Relaxed structures from a DFT study of SiH3CH3 adsorbed on Si-terminated PtSi(011) (axes b < a < c) precovered with 15.8 Si per nm²

They can include metastable forms and reference structures, such as a clean host or a free molecule. Learned potentials proposed many of the starting structures, and made any amorphous part.

A slab (CH6Pt48Si74), relaxed in rev-vdW-DF2 with the first 48 atoms held:
129
Lattice="13.2958 0 0 -5.9615 11.8844 0 0 0 27.5" pbc="T T F"
Si 6.135 1.099 6
Si 12.101 1.52 6
Si 1.321 4.07 6
Si 7.286 4.491 6
Si -3.494 7.041 6
Si 2.472 7.462 6
Si 4.988 10.012 6
Si -2.342 10.433 6
Pt 3.877 0.831 6.859
Pt 8.06 2.352 6.859
Pt -0.938 3.802 6.859
Pt 3.245 5.323 6.859
Pt 7.544 6.773 6.859
Pt -1.569 8.294 6.859
Pt 2.729 9.744 6.859
Pt 6.912 11.265 6.859
Pt 10.164 0.376 7.21
Pt 1.167 1.826 7.21
Pt 5.35 3.347 7.21
Pt 9.648 4.797 7.21
Pt 0.535 6.318 7.21
Pt 4.834 7.768 7.21
Pt -4.279 9.289 7.21
Pt 0.019 10.739 7.21
Si 7.906 0.108 8.069
Si 10.422 2.658 8.069
Si 3.091 3.079 8.069
Si 5.607 5.629 8.069
Si -1.723 6.051 8.069
Si 0.793 8.601 8.069
Si 6.758 9.022 8.069
Si -4.021 11.572 8.069
Si 4.608 0.151 9.099
Si 7.124 2.701 9.099
Si -0.206 3.122 9.099
Si 2.31 5.672 9.099
Si 8.275 6.093 9.099
Si -2.505 8.643 9.099
Si 3.461 9.065 9.099
Si 5.977 11.615 9.099
Pt 0.567 0.984 9.958
Pt 4.866 2.433 9.958
Pt 9.049 3.955 9.958
Pt 0.051 5.405 9.958
Pt 4.234 6.926 9.958
Pt 8.533 8.376 9.958
Pt -0.58 9.897 9.958
Pt 3.719 11.347 9.958
Pt 6.952 0.451 10.278
Pt 11.157 1.958 10.277
Pt 2.112 3.392 10.281
Pt 6.351 4.929 10.3
Pt -2.695 6.369 10.291
Pt 1.511 7.901 10.316
Pt -3.316 10.869 10.3
Pt 5.83 9.365 10.379
Si 2.903 1.282 11.112
Si 8.895 1.698 11.114
Si -1.916 4.25 11.115
Si 4.077 4.642 11.055
Si -0.755 7.639 11.119
Si 1.767 10.206 11.109
Si 6.58 7.211 11.157
Si 7.732 10.633 11.261
Si -0.37 1.255 12.22
Si 0.74 4.672 12.207
Si 3.3 7.177 12.217
Si 9.261 7.605 12.198
Si -1.557 10.239 12.186
Si 4.438 10.532 12.208
Si 5.608 1.805 12.276
Si 8.048 4.275 12.27
Pt 10.63 0.916 12.954
Pt -3.887 9.859 13.031
Pt 0.43 11.508 13.021
Pt 1.546 2.568 13.072
Pt 10.07 5.516 13.128
Pt 0.981 6.906 13.075
Pt 5.225 8.429 13.193
Pt 3.587 0.474 13.272
Pt -1.178 3.439 13.296
Pt 3.155 4.934 13.26
Pt -1.683 8.026 13.326
Pt 2.492 9.344 13.266
Pt 8.051 2.011 13.355
Pt 7.329 6.423 13.373
Pt 6.764 10.978 13.655
Pt 5.991 3.797 13.777
Si 3.813 2.754 14.191
Si 9.903 3.269 14.239
Si -0.96 5.778 14.178
Si 4.994 6.108 14.235
Si 7.587 8.731 14.239
Si 0.209 9.322 14.153
Si 2.727 11.654 14.17
Si 1.326 0.474 14.393
Si 5.593 0.014 15.313
Si 11.201 0.271 15.381
Si -3.386 9.455 15.507
Si 1.029 2.755 15.601
Si 1.134 6.472 15.569
Si 4.416 8.423 15.582
Si 11.976 2.478 15.69
Si 10.168 5.523 15.695
Si 2.714 4.78 15.792
Si 8.07 6.58 15.801
Si 2.07 8.689 15.785
Si -2.696 11.655 15.771
Si 6.07 2.43 15.88
Si -1.45 8.273 15.929
Si 8.366 1.891 16.009
Si 6.135 10.017 16.04
Si 6.389 4.967 16.068
Si 3.157 11.566 16.499
Si 3.75 2.74 16.606
Si 4.486 6.285 16.647
Si 0.202 9.91 16.599
Si -0.984 6.092 16.741
Si 10.061 3.413 16.772
Si 8.044 8.739 16.767
Si 2.034 1.21 17.215
H 5.325 0.729 18.443
H -1.961 9.86 18.891
H -3.04 11.08 19.611
C -2.067 10.578 19.718
Si -0.664 11.828 19.72
H 0.661 11.153 19.866
H -2.075 10.011 20.66
H 5.128 0.915 20.844

A slab (CH6Pt48Si74), relaxed in rev-vdW-DF2 with the first 48 atoms held:
129
Lattice="13.2958 0 0 -5.9615 11.8844 0 0 0 27.5" pbc="T T F"
Si 6.135 1.099 6
Si 12.101 1.52 6
Si 1.321 4.07 6
Si 7.286 4.491 6
Si -3.494 7.041 6
Si 2.472 7.462 6
Si 4.988 10.012 6
Si -2.342 10.433 6
Pt 3.877 0.831 6.859
Pt 8.06 2.352 6.859
Pt -0.938 3.802 6.859
Pt 3.245 5.323 6.859
Pt 7.544 6.773 6.859
Pt -1.569 8.294 6.859
Pt 2.729 9.744 6.859
Pt 6.912 11.265 6.859
Pt 10.164 0.376 7.21
Pt 1.167 1.826 7.21
Pt 5.35 3.347 7.21
Pt 9.648 4.797 7.21
Pt 0.535 6.318 7.21
Pt 4.834 7.768 7.21
Pt -4.279 9.289 7.21
Pt 0.019 10.739 7.21
Si 7.906 0.108 8.069
Si 10.422 2.658 8.069
Si 3.091 3.079 8.069
Si 5.607 5.629 8.069
Si -1.723 6.051 8.069
Si 0.793 8.601 8.069
Si 6.758 9.022 8.069
Si -4.021 11.572 8.069
Si 4.608 0.151 9.099
Si 7.124 2.701 9.099
Si -0.206 3.122 9.099
Si 2.31 5.672 9.099
Si 8.275 6.093 9.099
Si -2.505 8.643 9.099
Si 3.461 9.065 9.099
Si 5.977 11.615 9.099
Pt 0.567 0.984 9.958
Pt 4.866 2.433 9.958
Pt 9.049 3.955 9.958
Pt 0.051 5.405 9.958
Pt 4.234 6.926 9.958
Pt 8.533 8.376 9.958
Pt -0.58 9.897 9.958
Pt 3.719 11.347 9.958
Pt 6.953 0.45 10.278
Pt 11.158 1.958 10.277
Pt 2.111 3.392 10.283
Pt 6.35 4.928 10.3
Pt -2.693 6.37 10.293
Pt 1.511 7.902 10.315
Pt -3.316 10.868 10.299
Pt 5.829 9.365 10.38
Si 2.902 1.282 11.108
Si 8.896 1.697 11.113
Si -1.915 4.25 11.115
Si 4.076 4.643 11.058
Si -0.755 7.641 11.126
Si 1.767 10.205 11.109
Si 6.579 7.212 11.156
Si 7.731 10.633 11.26
Si -0.367 1.254 12.222
Si 0.741 4.669 12.207
Si 3.299 7.177 12.219
Si 9.262 7.603 12.196
Si -1.556 10.237 12.185
Si 4.435 10.529 12.209
Si 5.61 1.803 12.272
Si 8.052 4.273 12.269
Pt 10.631 0.914 12.952
Pt -3.889 9.857 13.025
Pt 0.431 11.508 13.018
Pt 1.549 2.568 13.079
Pt 10.073 5.518 13.127
Pt 0.978 6.903 13.066
Pt 5.222 8.429 13.199
Pt 3.586 0.473 13.263
Pt -1.177 3.436 13.295
Pt 3.158 4.934 13.265
Pt -1.682 8.033 13.336
Pt 2.485 9.344 13.27
Pt 8.055 2.01 13.355
Pt 7.328 6.422 13.368
Pt 6.764 10.977 13.656
Pt 5.993 3.795 13.769
Si 3.818 2.749 14.187
Si 9.906 3.269 14.239
Si -0.958 5.777 14.173
Si 4.997 6.106 14.237
Si 7.586 8.728 14.235
Si 0.206 9.332 14.168
Si 2.729 11.652 14.17
Si 1.329 0.471 14.394
Si 5.599 0.005 15.313
Si 11.206 0.271 15.38
Si -3.379 9.443 15.499
Si 1.039 2.744 15.616
Si 1.141 6.471 15.558
Si 4.412 8.421 15.588
Si 11.983 2.479 15.69
Si 10.164 5.521 15.69
Si 2.718 4.776 15.794
Si 8.066 6.576 15.797
Si 2.065 8.691 15.793
Si -2.692 11.645 15.76
Si 6.081 2.425 15.866
Si -1.443 8.269 15.944
Si 8.375 1.889 16.008
Si 6.135 10.014 16.041
Si 6.388 4.961 16.068
Si 3.163 11.563 16.498
Si 3.76 2.729 16.6
Si 0.2 9.914 16.628
Si -0.983 6.076 16.727
Si 4.489 6.28 16.651
Si 10.067 3.413 16.773
Si 8.047 8.735 16.758
Si 2.054 1.194 17.227
H 2.062 7.378 18.426
H 1.101 4.465 18.709
H 2.788 4.534 19.285
C 1.754 4.833 19.516
Si 1.62 6.698 19.688
H 0.213 7.118 19.961
H 1.455 4.332 20.448
H 2.493 7.191 20.795

A slab (CH6Pt48Si74), relaxed in rev-vdW-DF2 with the first 48 atoms held:
129
Lattice="13.2958 0 0 -5.9615 11.8844 0 0 0 27.5" pbc="T T F"
Si 6.135 1.099 6
Si 12.101 1.52 6
Si 1.321 4.07 6
Si 7.286 4.491 6
Si -3.494 7.041 6
Si 2.472 7.462 6
Si 4.988 10.012 6
Si -2.342 10.433 6
Pt 3.877 0.831 6.859
Pt 8.06 2.352 6.859
Pt -0.938 3.802 6.859
Pt 3.245 5.323 6.859
Pt 7.544 6.773 6.859
Pt -1.569 8.294 6.859
Pt 2.729 9.744 6.859
Pt 6.912 11.265 6.859
Pt 10.164 0.376 7.21
Pt 1.167 1.826 7.21
Pt 5.35 3.347 7.21
Pt 9.648 4.797 7.21
Pt 0.535 6.318 7.21
Pt 4.834 7.768 7.21
Pt -4.279 9.289 7.21
Pt 0.019 10.739 7.21
Si 7.906 0.108 8.069
Si 10.422 2.658 8.069
Si 3.091 3.079 8.069
Si 5.607 5.629 8.069
Si -1.723 6.051 8.069
Si 0.793 8.601 8.069
Si 6.758 9.022 8.069
Si -4.021 11.572 8.069
Si 4.608 0.151 9.099
Si 7.124 2.701 9.099
Si -0.206 3.122 9.099
Si 2.31 5.672 9.099
Si 8.275 6.093 9.099
Si -2.505 8.643 9.099
Si 3.461 9.065 9.099
Si 5.977 11.615 9.099
Pt 0.567 0.984 9.958
Pt 4.866 2.433 9.958
Pt 9.049 3.955 9.958
Pt 0.051 5.405 9.958
Pt 4.234 6.926 9.958
Pt 8.533 8.376 9.958
Pt -0.58 9.897 9.958
Pt 3.719 11.347 9.958
Pt 6.952 0.451 10.277
Pt 11.157 1.958 10.278
Pt 2.111 3.392 10.282
Pt 6.351 4.929 10.3
Pt -2.695 6.369 10.291
Pt 1.511 7.901 10.315
Pt -3.316 10.868 10.301
Pt 5.83 9.365 10.379
Si 2.903 1.281 11.112
Si 8.895 1.698 11.114
Si -1.916 4.25 11.116
Si 4.077 4.642 11.056
Si -0.755 7.64 11.12
Si 1.767 10.206 11.109
Si 6.58 7.212 11.157
Si 7.732 10.632 11.261
Si -0.371 1.255 12.22
Si 0.74 4.672 12.207
Si 3.3 7.176 12.217
Si 9.261 7.606 12.198
Si -1.557 10.238 12.186
Si 4.438 10.532 12.208
Si 5.608 1.805 12.275
Si 8.048 4.275 12.27
Pt 10.629 0.916 12.955
Pt -3.887 9.859 13.033
Pt 0.43 11.508 13.019
Pt 1.547 2.567 13.071
Pt 10.07 5.517 13.127
Pt 0.981 6.904 13.073
Pt 5.225 8.429 13.193
Pt 3.587 0.474 13.273
Pt -1.178 3.439 13.296
Pt 3.155 4.933 13.261
Pt -1.682 8.027 13.328
Pt 2.492 9.344 13.265
Pt 8.05 2.011 13.354
Pt 7.328 6.423 13.372
Pt 6.762 10.978 13.654
Pt 5.99 3.797 13.777
Si 3.814 2.753 14.192
Si 9.903 3.27 14.238
Si -0.961 5.779 14.178
Si 4.994 6.108 14.235
Si 7.587 8.73 14.239
Si 0.209 9.324 14.153
Si 2.725 11.653 14.17
Si 1.325 0.473 14.39
Si 5.588 0.012 15.311
Si 11.2 0.271 15.383
Si -3.39 9.453 15.51
Si 1.026 2.76 15.597
Si 1.13 6.473 15.57
Si 4.411 8.424 15.58
Si 11.973 2.478 15.692
Si 10.166 5.524 15.694
Si 2.711 4.784 15.792
Si 8.067 6.58 15.8
Si 2.065 8.69 15.785
Si -2.7 11.653 15.771
Si 6.065 2.43 15.877
Si -1.454 8.271 15.931
Si 8.362 1.892 16.006
Si 6.132 10.016 16.038
Si 6.386 4.967 16.071
Si 3.154 11.568 16.499
Si 3.74 2.74 16.607
Si 4.483 6.286 16.647
Si 0.194 9.906 16.6
Si -0.987 6.091 16.744
Si 10.057 3.414 16.771
Si 8.04 8.739 16.767
Si 2.02 1.206 17.209
H -2.401 10.283 18.551
H 6.016 0.276 18.77
H 4.587 1.194 19.312
C 5.265 0.366 19.569
Si -1.652 10.648 19.796
H -0.73 9.517 20.122
H 5.791 0.634 20.498
H -2.647 10.79 20.901

A slab (CH6Pt48Si74), relaxed in rev-vdW-DF2 with the first 48 atoms held:
129
Lattice="13.2958 0 0 -5.9615 11.8844 0 0 0 27.5" pbc="T T F"
Si 6.135 1.099 6
Si 12.101 1.52 6
Si 1.321 4.07 6
Si 7.286 4.491 6
Si -3.494 7.041 6
Si 2.472 7.462 6
Si 4.988 10.012 6
Si -2.342 10.433 6
Pt 3.877 0.831 6.859
Pt 8.06 2.352 6.859
Pt -0.938 3.802 6.859
Pt 3.245 5.323 6.859
Pt 7.544 6.773 6.859
Pt -1.569 8.294 6.859
Pt 2.729 9.744 6.859
Pt 6.912 11.265 6.859
Pt 10.164 0.376 7.21
Pt 1.167 1.826 7.21
Pt 5.35 3.347 7.21
Pt 9.648 4.797 7.21
Pt 0.535 6.318 7.21
Pt 4.834 7.768 7.21
Pt -4.279 9.289 7.21
Pt 0.019 10.739 7.21
Si 7.906 0.108 8.069
Si 10.422 2.658 8.069
Si 3.091 3.079 8.069
Si 5.607 5.629 8.069
Si -1.723 6.051 8.069
Si 0.793 8.601 8.069
Si 6.758 9.022 8.069
Si -4.021 11.572 8.069
Si 4.608 0.151 9.099
Si 7.124 2.701 9.099
Si -0.206 3.122 9.099
Si 2.31 5.672 9.099
Si 8.275 6.093 9.099
Si -2.505 8.643 9.099
Si 3.461 9.065 9.099
Si 5.977 11.615 9.099
Pt 0.567 0.984 9.958
Pt 4.866 2.433 9.958
Pt 9.049 3.955 9.958
Pt 0.051 5.405 9.958
Pt 4.234 6.926 9.958
Pt 8.533 8.376 9.958
Pt -0.58 9.897 9.958
Pt 3.719 11.347 9.958
Pt 6.953 0.449 10.278
Pt 11.158 1.958 10.278
Pt 2.11 3.392 10.282
Pt 6.351 4.929 10.3
Pt -2.694 6.369 10.29
Pt 1.512 7.902 10.318
Pt -3.316 10.869 10.301
Pt 5.829 9.366 10.376
Si 2.901 1.282 11.109
Si 8.895 1.698 11.113
Si -1.915 4.25 11.116
Si 4.076 4.642 11.054
Si -0.755 7.64 11.121
Si 1.768 10.204 11.116
Si 6.579 7.212 11.155
Si 7.731 10.634 11.258
Si -0.37 1.258 12.22
Si 0.739 4.673 12.209
Si 3.295 7.177 12.217
Si 9.262 7.606 12.197
Si -1.556 10.238 12.185
Si 4.435 10.534 12.209
Si 5.609 1.802 12.272
Si 8.05 4.274 12.269
Pt 10.63 0.919 12.955
Pt -3.889 9.86 13.029
Pt 0.432 11.505 13.019
Pt 1.547 2.569 13.076
Pt 10.069 5.518 13.125
Pt 0.98 6.905 13.079
Pt 5.224 8.429 13.184
Pt 3.587 0.473 13.265
Pt -1.178 3.441 13.298
Pt 3.155 4.933 13.259
Pt -1.682 8.032 13.325
Pt 2.49 9.344 13.28
Pt 8.051 2.011 13.354
Pt 7.328 6.424 13.37
Pt 6.762 10.98 13.649
Pt 5.99 3.797 13.769
Si 3.815 2.75 14.185
Si 9.903 3.271 14.239
Si -0.964 5.782 14.177
Si 4.993 6.11 14.228
Si 7.585 8.732 14.234
Si 0.207 9.328 14.169
Si 2.727 11.656 14.173
Si 1.324 0.475 14.393
Si 5.588 0.013 15.308
Si 11.203 0.277 15.383
Si -3.395 9.46 15.505
Si 1.034 2.751 15.614
Si 1.124 6.473 15.576
Si 4.396 8.432 15.568
Si 11.98 2.485 15.693
Si 10.161 5.526 15.69
Si 2.707 4.779 15.783
Si 8.064 6.583 15.799
Si 2.051 8.693 15.814
Si -2.701 11.659 15.767
Si 6.074 2.429 15.867
Si -1.459 8.28 15.928
Si 8.37 1.895 16.008
Si 6.124 10.017 16.03
Si 6.383 4.971 16.062
Si 3.159 11.571 16.501
Si 3.756 2.741 16.598
Si 4.479 6.293 16.633
Si 0.179 9.924 16.628
Si -1 6.099 16.74
Si 10.062 3.419 16.773
Si 8.033 8.743 16.763
Si 2.051 1.211 17.234
H 1.209 4.221 18.491
H 1.88 6.53 18.791
H 4.143 4.552 19.336
Si 1.745 5.207 19.481
C 3.405 4.636 20.148
H 3.315 3.651 20.628
H 0.744 5.356 20.58
H 3.796 5.347 20.89

A slab (CH6Pt48Si74), relaxed in rev-vdW-DF2 with the first 48 atoms held:
129
Lattice="13.2958 0 0 -5.9615 11.8844 0 0 0 27.5" pbc="T T F"
Si 6.135 1.099 6
Si 12.101 1.52 6
Si 1.321 4.07 6
Si 7.286 4.491 6
Si -3.494 7.041 6
Si 2.472 7.462 6
Si 4.988 10.012 6
Si -2.342 10.433 6
Pt 3.877 0.831 6.859
Pt 8.06 2.352 6.859
Pt -0.938 3.802 6.859
Pt 3.245 5.323 6.859
Pt 7.544 6.773 6.859
Pt -1.569 8.294 6.859
Pt 2.729 9.744 6.859
Pt 6.912 11.265 6.859
Pt 10.164 0.376 7.21
Pt 1.167 1.826 7.21
Pt 5.35 3.347 7.21
Pt 9.648 4.797 7.21
Pt 0.535 6.318 7.21
Pt 4.834 7.768 7.21
Pt -4.279 9.289 7.21
Pt 0.019 10.739 7.21
Si 7.906 0.108 8.069
Si 10.422 2.658 8.069
Si 3.091 3.079 8.069
Si 5.607 5.629 8.069
Si -1.723 6.051 8.069
Si 0.793 8.601 8.069
Si 6.758 9.022 8.069
Si -4.021 11.572 8.069
Si 4.608 0.151 9.099
Si 7.124 2.701 9.099
Si -0.206 3.122 9.099
Si 2.31 5.672 9.099
Si 8.275 6.093 9.099
Si -2.505 8.643 9.099
Si 3.461 9.065 9.099
Si 5.977 11.615 9.099
Pt 0.567 0.984 9.958
Pt 4.866 2.433 9.958
Pt 9.049 3.955 9.958
Pt 0.051 5.405 9.958
Pt 4.234 6.926 9.958
Pt 8.533 8.376 9.958
Pt -0.58 9.897 9.958
Pt 3.719 11.347 9.958
Pt 6.952 0.451 10.278
Pt 11.157 1.958 10.278
Pt 2.111 3.392 10.281
Pt 6.351 4.929 10.301
Pt -2.695 6.369 10.29
Pt 1.511 7.901 10.316
Pt -3.316 10.869 10.301
Pt 5.83 9.365 10.379
Si 2.903 1.282 11.112
Si 8.895 1.698 11.114
Si -1.916 4.25 11.115
Si 4.077 4.642 11.055
Si -0.755 7.639 11.118
Si 1.767 10.206 11.109
Si 6.58 7.211 11.158
Si 7.732 10.633 11.261
Si -0.37 1.255 12.22
Si 0.74 4.673 12.207
Si 3.3 7.177 12.217
Si 9.261 7.605 12.198
Si -1.557 10.239 12.186
Si 4.438 10.532 12.208
Si 5.608 1.805 12.276
Si 8.048 4.275 12.27
Pt 10.63 0.916 12.954
Pt -3.887 9.859 13.031
Pt 0.43 11.508 13.02
Pt 1.546 2.568 13.071
Pt 10.07 5.516 13.127
Pt 0.981 6.905 13.075
Pt 5.225 8.429 13.193
Pt 3.586 0.475 13.272
Pt -1.178 3.439 13.296
Pt 3.155 4.934 13.26
Pt -1.683 8.026 13.325
Pt 2.492 9.344 13.267
Pt 8.051 2.011 13.355
Pt 7.329 6.424 13.374
Pt 6.764 10.978 13.654
Pt 5.991 3.797 13.778
Si 3.813 2.753 14.191
Si 9.903 3.269 14.239
Si -0.961 5.778 14.178
Si 4.994 6.108 14.235
Si 7.588 8.731 14.239
Si 0.209 9.323 14.153
Si 2.726 11.653 14.171
Si 1.326 0.474 14.393
Si 5.593 0.014 15.312
Si 11.2 0.271 15.382
Si -3.387 9.455 15.507
Si 1.027 2.756 15.6
Si 1.133 6.472 15.57
Si 4.414 8.423 15.581
Si 11.975 2.478 15.691
Si 10.168 5.523 15.695
Si 2.713 4.78 15.792
Si 8.07 6.581 15.801
Si 2.068 8.689 15.786
Si -2.696 11.655 15.77
Si 6.069 2.429 15.879
Si -1.45 8.274 15.927
Si 8.365 1.891 16.009
Si 6.134 10.017 16.039
Si 6.389 4.968 16.068
Si 3.156 11.566 16.5
Si 3.749 2.74 16.606
Si 4.485 6.285 16.647
Si 0.201 9.911 16.601
Si -0.986 6.094 16.742
Si 10.06 3.413 16.771
Si 8.043 8.74 16.768
Si 2.034 1.21 17.214
H 5.128 0.621 18.509
H -2.06 9.691 18.824
H -3.212 10.847 19.537
C -2.225 10.379 19.668
Si -0.874 11.68 19.761
H 0.47 11.05 19.933
H -2.248 9.781 20.592
H 4.843 0.722 20.907
